Computed values

the reactant complex of the gas-phase ligand exchange WOCl4 + Al(C2H5)3 → WO(C2H5)Cl3 + Al(C2H5)2Cl (singlet) was studied in ωB97X-D3(BJ), where its d(W–Cl) for the bond broken by the reaction equals 2.45 Å, its MBO of the W–Cl bond that breaks in the reaction equals 0.65, its d(Al–C) for the bond broken by the reaction equals 2.06 Å, its MBO of the Al–C bond that breaks in the reaction equals 0.65, its W–C separation for the bond created by the reaction equals 2.57 Å and its Mayer bond order (MBO) of the W–C bond created during the reaction equals 0.41.
A self-supporting film (orientation (100), thickness 2.99 nm) of Al (space group Fm-3m, No. 225) (number of atomic layers: 15, T: 300 K, transport axis: [011]) was studied in RPBE on rescaled r2SCAN geometries (remark: not checked against measurements), where its ballistic Landauer conductance per width equals 52.4 G₀/nm, its conductance per unit cross-section in the ballistic limit equals 1.33 ×10¹⁵ S/m², its ballistic conductance per unit area relative to bulk equals 0.923 and its bulk-normalized conductivity (CRTA, same τ as bulk) equals 0.855.
the reaction Ru(C6H6)* + O* → Ru(cyclo[CCHCHCHCHCH])* + OH* on Ru(0001) was studied in RPBE//rev-vdW-DF2, where its activation energy relative to the separately adsorbed reactants equals 2.03 eV.
Within scalar-relativistic r2SCAN, the isolated neutral V–Ni diatomic system (minimum-energy electronic state among those found) is found to have a highest occupied one-electron energy level at an internuclear separation of 0.2 Å of -4.21 eV, a highest occupied one-electron energy level at an internuclear separation of 0.25 Å of -4.79 eV, a highest occupied one-electron energy level at an internuclear separation of 0.3 Å of -4.46 eV, a highest occupied one-electron energy level at an internuclear separation of 0.35 Å of -5.17 eV, a highest occupied one-electron energy level at an internuclear separation of 0.4 Å of -5.23 eV and a highest occupied one-electron energy level at an internuclear separation of 0.45 Å of -4.84 eV.
Within rev-vdW-DF2, an ordered monolayer of the alkyne C14H26 (R-C≡CH → RCC* + ½ H2, R = dodecyl) on clean W(110) single-crystal surface (grafting density 3.54 molecules/nm², 1 per simulation cell) (remark: this kind of calculation missed its lab check; such tilts were far too large) is found to have a chain tilt θ$_{t}$ away from the perpendicular to the surface of 52 degrees.
Within r2SCAN+rVV10, the P21/c monoclinic phase of HfO$_{2}$ with Ni dopants at 9.38% of cation sites and charge-neutralizing O vacancies at 4.69% of sites (zero stress, one Hf$_{29}$Ni$_{3}$O$_{61}$ special quasirandom structure (SQS)) is found to have a mean Ni charge state from Bader partitioning, positive for electron loss of 1.30 e, a mean Hf charge state from Bader partitioning, positive for electron loss of 2.71 e and a mean O charge state from Bader partitioning, positive for electron loss of -1.35 e.
Ga on Hf's site in HfZrO4 (space group Pc) (polar orthorhombic phase, Hf and Zr in alternate (001) planes, charge -1, atom: O with 1 Ga at 2.10 Å, 2 Zr at 2.11 to 2.26 Å and 1 Hf at 2.29 Å, 2.1 Å from the defect) was studied in r2SCAN ΔSCF (remark: such values missed their lab check), where its ΔE$_{B}$(O 1s) relative to the same site in the perfect lattice equals -0.47 eV, its O 1s core-level shift with respect to the site-averaged pristine bulk value equals -0.25 eV, its initial-state component of the oxygen 1s XPS chemical shift, referenced to the same crystallographic site in the defect-free host equals -0.32 eV and its final-state contribution to the O 1s core-level shift relative to the same site in the perfect crystal equals -0.15 eV.
Within HSE06 on r2SCAN geometries, an O atom (bonded to 1 Ga and 2 Zn at 1.82 to 2.02 Å) in non-crystalline In–Ga–Zn oxide with [In]:[Ga]:[Zn] = 1:4:1 (quenched sample no. 2, free of defects) (remark: such values missed their lab check; a learned potential made the glass) is found to have a ¹⁷O quadrupolar coupling constant C_Q of 4.53 MHz.
A surface O atom (bonded to 3 Al, and to W of the adsorbate; 0.1 Å below the adsorbate-free surface's top heavy atom) beside intact adsorbed W(NtBu)2(NMe2)2 on clean (0001) face of Al$_{2}$O$_{3}$ in the alpha phase (adsorbed at a surface density of 0.73 × 10¹⁴ per cm²) was studied in HSE06 ΔSCF on r2SCAN+rVV10 geometries (remark: its lab check passed, but had no case like this), where its O 1s XPS binding energy referred to the vacuum level of the surface before adsorption and calibrated to a single measured peak equals 535.21 eV and its O 1s BE shift from the substrate signal equals -0.03 eV.
Within r2SCAN+rVV10, ZrO$_{2}$:(La,Ta) in the polar Pca2₁ phase, on 3.12% and 3.12% of cation sites respectively (fully relaxed at zero stress, one Zr$_{30}$LaTaO$_{64}$ special quasirandom structure, uniform switching path that exchanges the polar and spacer layers) is found to have a mean anion travel with respect to the cation sublattice of 0.570 Å and an average dynamical charge per anion along the switching path of -1.97 e.
an added hydrogen atom in amorphous Ti$_{35}$Si$_{22}$N$_{43}$ (averaged over the simulated samples, no tunneling contribution) was studied in PBEsol + harmonic transition-state theory on rescaled r2SCAN geometries and vibrations (remark: not checked against measurements; for H in metallic glasses such barriers are mostly above the measured ones; a learned potential made the glass; may be off by several orders of magnitude), where its decadic logarithm of the 25 °C diffusion constant in m²/s equals -26.8, its decadic logarithm of the 100 °C diffusion constant in m²/s equals -22.7 and its decadic logarithm of the 400 °C diffusion constant in m²/s equals -15.3.
SiH2Cl2 adsorbed on Si(100)-(2×1), with one NH2 and one H on each dimer, and every NH2 on the same side of the row (coverage 0.85 per nm², reacted: split into SiNH4Cl (with NH2 from the surface, unbound) and Cl (on Si), 1 Si-Cl bond opened) was studied in r2SCAN+rVV10 (remark: not checked against measurements; other products may be lower), where its reactive adsorption energy from the gas (negative if exothermic) equals -0.74 eV.